First-principles data

Calculations on WK2NCl5 [I4mm, no. 107] with r2SCAN+U+rVV10 yield a density of 3.36 g/cm³ and an energy above competing phases of 155 meV/atom.